Computed values

DFT (r2SCAN) predicts that La5Th8PuAm (space group P3m1, No. 156) has an atomisation energy per atom of 4.83 eV atom⁻¹ and a N(EF) of 1.25 per eV per atom.
r2SCAN+rVV10 gives IrMo3Te5 (space group P-1) (no spin) an atomisation energy per atom of 4.50 eV atom⁻¹ and a N(EF) of 0.37 per eV per atom.